Ti4GeC2P [P-6m2]
functional: rev-vdW-DF2
remark: doubtful: the average over energy may be far from the value at the Fermi level itself, and can even change the other way
density of states N(E) averaged over approximately EF ± 0.2 eV: 0.400 states/eV per atom

monoclinic NaSnH [P21/m]
functional: DFT-HSE06
theoretical minimum direct energy gap: 0.339 eV